Computed values

LiMgPdSb (space group F-43m)
functional: r2SCAN meta-GGA
net moment: 0.00 μB per atom